Compound & Space group & System & Method & Remark & Result \\
\hline
amorphous Al2O3 with 7.2 OH per nm² & - & bis(cyclopentadienyl)cobalt adsorbed, 1.11 nm² cell & HSE06-D3(BJ)//r2SCAN+rVV10 & not checked against measurements; one patch of a glass that a learned potential made; the slab has a lower form & molecular adsorption energy (negative if bound) -0.94 eV \\
bare Si(100), with buckled dimers (p(2×2)) & - & etch step Cl2(g) → 2 Cl (each on 1 Si) (Cl2 breaking its Cl-Cl bond), 1.18 nm² cell & r2SCAN+rVV10 & - & zero-point correction to the reaction energy (from the separated reactants to the product) 0.04 eV \\
gaseous Ru(CO)4(thf) & - & name: tetracarbonyl(tetrahydrofuran)ruthenium & ωB97M-V without VV10//ωB97X-D3(BJ) & - & dipole moment 5.88 D \\
clean GaN(10-10), with one In atom in the nearest like top site that isn't bonded to the site & - & reaction NH3(g) → NH2* + H* (dissociative adsorption; NH2 goes to the Ga atom and H to the N atom) at two bonded surface atoms (bare Ga and bare N), 1.32 nm² cell & RPBE//r2SCAN+rVV10 & r2SCAN+rVV10 missed its lab check on barriers; the adsorbed state is at another site & activation barrier (from the adsorbed state) 0.88 eV \\
CHF3 adsorbed on hydroxylated monoclinic HfO2(-111), with 2.3 terminal OH and 2.3 bridging OH per nm² & - & coverage 0.76 per nm², intact & r2SCAN+rVV10 & not checked against measurements & adsorption energy (negative if bound) -0.68 eV \\
monoclinic ZrO2 & P21/c & Ru on Zr's site, net spin 2 μB at charge 0 and 1 μB at charge -1 & r2SCAN meta-GGA & such values missed their lab check & relaxation energy (charge 0, from the geometry of charge -1) 0.74 eV; Huang Rhys factor (charge 0, from the geometry of charge -1) 13; effective phonon energy (charge 0, along the 0/-1 configuration coordinate) 50 meV; relaxation energy (charge -1, from the geometry of charge 0) 0.75 eV; Huang Rhys factor (charge -1, from the geometry of charge 0) 13; effective phonon energy (charge -1, along the 0/-1 configuration coordinate) 50 meV \\
bare Cu(111) & - & reaction Hf(NMe2)4 → C8H23HfN4* + H* (by C-H scission; Hf(NMe2)4 = tetrakis(dimethylamido)hafnium) at a full inhibitor layer of CF3COOH (bound by CF3COOH → C2O2F3* + ½ H2; 6.1 per nm²), 1.48 nm² cell, gas at 10 Pa & transition-state theory on optB88-vdW//r2SCAN+rVV10 & not checked against measurements; a higher saddle may lie on the way; a surface atom is drawn up, over an unknown barrier; an unconfirmed saddle; the adsorbed precursor is ionized, so this holds only at about one per cell; the inhibitors move aside, over an unknown barrier; with estimated vibrations & Arrhenius activation energy of the reaction from the adsorbed state (250 °C) 3.03 eV; log10 of the rate constant of the reaction from the adsorbed state in s⁻¹ (250 °C) -19.3 \\
layered hexagonal (held flat) GaN with B on 4.17% of the cation sites & - & clamped to the wurtzite phase's (0001) plane at +2% biaxial strain, one quasi-random Ga46B2N48 cell & r2SCAN meta-GGA & not checked against measurements & lattice constant a 3.221 Å; lattice constant c 5.000 Å \\